Simulation summary

When tetragonal Cu2MoTe4 (copper molybdenum telluride) in #121 (element: Cu, hole: whole) is calculated with r²SCAN, with a whole hole, the Cu K-edge energy at the first inflection point (full core hole) is 8992.7 eV, the position of the first Cu K-edge XANES peak (full core hole) is 8999.2 eV, the absorption cross-section at the first Cu K-edge peak with a full core hole is 0.0321 Mb and the Cu K-edge XANES main peak position with a full core hole is 8999.2 eV.